We ran DFT-PBE on a sheet of HfSSe [P3m1] (2 layers) (remark: doubtful) and found that its ionization energy is 5.80 eV.